Calculated properties

crystal	symmetry	case	theory	remark	result
hydroxylated α-cristobalite SiO$_{2}$(101) (4.9 OH/nm², single silanols)	-	etch step (*O)HfF3 + HCl(g) → *OH + HfClF3(g) (HCl breaking the last Hf-O back bond; once the site has reacted with 2 HF; Hf in place of the reacting Si atom; the site also has a dative bond to *OH), periodic slab with a lateral area of 1.63 nm²	r2SCAN+rVV10	the reference surface relaxed to a lower form	Δμ$_{⊥}$ per cell (outward positive, post-step minus pre-step surface, any gas product gone) 0.35 e Å
TiSi$_{2}$ growth on silicon-terminated C49-TiSi$_{2}$(021) (indexed with a < c < b) by thermal ALD with sequential TiCl$_{4}$ and SiH$_{4}$ pulses	-	doses: 10 Pa for 2 s then 100 Pa for 10 s, with 5 s purges	a mean-field microkinetic model on optB88-vdW//rev-vdW-DF2 (worse than guessing on published processes)	this model missed its lab check; some by-products' volatility is assumed; no growth of TiSi2; that may be false, as this functional puts deposition too far uphill	net Si deposition per ALD cycle at 100 °C 0.00 atoms/nm²; net Ti deposition per ALD cycle at 100 °C 0.00 atoms/nm²; net Si deposition per ALD cycle at 200 °C 0.029 atoms/nm²; net Ti deposition per ALD cycle at 200 °C 0.014 atoms/nm²
clean Ir(111)	-	ordered monolayer of the thiol C8H18S (R-SH → RS* + ½ H2, R = octyl), packing density 3.93 molecules/nm², 1 per supercell	rev-vdW-DF2	this kind of calculation missed its lab check; such changes were mostly too negative	change in work function after coating (Δφ) -2.00 eV
isolated neutral Sc–Sb diatomic system	-	for the lowest-energy unrestricted determinant found	scalar-relativistic r2SCAN	-	expectation value of the S² operator with the atoms 0.6 Å apart 2.01; expectation value of the S² operator with the atoms 0.7 Å apart 2.01; expectation value of the S² operator with the atoms 0.8 Å apart 2.01; expectation value of the S² operator with the atoms 0.9 Å apart 2.00; expectation value of the S² operator with the atoms 1 Å apart 2.01; expectation value of the S² operator with the atoms 1.1 Å apart 2.01
first transition state in the aqueous cleavage of the Si-N bond of SiF3-NHSiH3 (a cluster model of silicon nitride) by OH⁻ with N(CH3)4⁺	-	3 further explicit waters, etchant at 1 mol/L, its parts already together, associative path; at this point: Si-O forms and H transfer	ωB97M-V/SMD//B3LYP-D4	-	Si–N(leaving group) Wiberg bond index 0.88; IAO charge on the central Si atom 2.04 e; charge of the departing N atom in the intrinsic atomic orbital basis -1.23 e; Wiberg bond index of the forming Si–O bond 0.07
Al$_{7}$BN$_{8}$	Cm	$\mathrm{C_{i}}$, ordered structure, atoms exchanged with the bulk elements	HSE06	a lower state may be missing; not checked against measurements	defect formation energy E^f for a mid-gap Fermi level 4.09 eV; equilibrium charge state for a mid-gap Fermi level 2 e; formation energy in the +4 charge state with the Fermi level at the valence band maximum -3.54 eV; formation energy in the +2 charge state with the Fermi level at the valence band maximum -0.96 eV; formation energy in the 0 charge state with the Fermi level at the valence band maximum 4.15 eV; formation energy in the -1 charge state with the Fermi level at the valence band maximum 7.67 eV
rutile-structured TiO$_{2}$ with 2 yttrium substituted for titanium and 1 missing oxygen atom per 8 formula units	-	most energetically favorable configuration examined, (101) film epitaxially constrained to the MoO$_{2}$ lattice, symmetry P1	PBEsol	not checked against measurements	min. optical phonon freq. at Γ (23 atoms/cell, no NAC) 48 cm⁻¹; frequency of the hardest optical Γ mode in the 23-atom cell with no LO-TO correction 811 cm⁻¹
amorphous oxide with a metal composition of In:Ga:Zn = 5:1:3	-	Zn atom (bonded to 4 O; 3.27 Å from the defect) at interstitial H (charge -1; as H on metal; nearest metals Zn at 1.6 Å, Zn at 1.7 Å, Zn at 2.9 Å, In at 2.9 Å and Ga at 3.0 Å)	HSE06 on r2SCAN geometries	such values missed their lab check; a learned potential made the glass; usually not the lowest form at this charge	⁶⁷Zn quadrupolar coupling constant C_Q 27.6 MHz
amorphous Al$_{2}$O$_{3}$ with 7.2 OH/nm²	-	reaction TiCl4 → TiCl3* + Cl*, lateral cell area: 1.11 nm²	HSE06-D3(BJ)//r2SCAN+rVV10	r2SCAN+rVV10 missed its lab check on barriers; an unconfirmed saddle; one patch of a glass that a learned potential made; other bonds change too; the saddle may be that of another motion; the slab has a lower form	E$_{a}$ from the adsorbed state 0.43 eV; transition-state energy relative to the separated reactants -1.32 eV
a 6-atom Ir cluster on bare β-Si3N4(0001)	-	lowest form found, unreacted with the surface	rev-vdW-DF2	the same calculation in r2SCAN+rVV10 missed its lab check; the surface is metastable, as it has a lower form	energy released per atom when isolated adatoms aggregate into the cluster (positive if exothermic) 0.25 eV; E$_{detach}$ (one atom to an isolated adatom) 0.47 eV; E$_{form}$ per atom (vs. bulk metal) 1.24 eV; cluster binding energy per atom with respect to atoms in vacuum (> 0 if bound) 6.46 eV; binding energy relative to separate adsorbed clusters of 4 and 2 atoms (positive if bound) -0.31 eV; binding energy relative to separate adsorbed clusters of 3 and 3 atoms (positive if bound) -1.13 eV
aqueous half-reaction [RuF(OH)4(H2O)]⁻ + e⁻ ⇌ [RuF(OH)4(H2O)]²⁻	-	-	r2SCAN-D4/SMD//B3LYP-D4 with no outer waters and a literature proton hydration energy	the same calculation in ωB97M-V/SMD missed its lab check; the method's mean absolute error on like measurements is 0.26 V	standard half-cell reduction potential versus SHE -1.07 V
perovskite BaTiO$_{3}$ with 2 Ti replaced by Zr in a supercell of 8 formula units	-	one quasi-random cell, stress-free, space group Cm, pseudocubic axes a ≤ b ≤ c, single domain at 0 K and fixed strain	r2SCAN+rVV10 with PBEsol's Born charges and ε∞	this method missed its lab check; the cell is polar, so this may be a frozen ferroelectric's response	b-axis large-signal dielectric constant κ for a ±1 MV/cm field swing 47.9; electric-field-induced polarisation at 1 MV/cm along the stiffer of +b and −b 3.77 μC/cm²; energy-storage density W at E = 1 MV/cm (E ∥ b, stiffer polarity) 1.84 J/cm³; change in polarization on applying 1 MV/cm along the softer of the ±b directions 4.54 μC/cm²; energy-storage density W at E = 1 MV/cm (E ∥ b, softer polarity) 2.37 J/cm³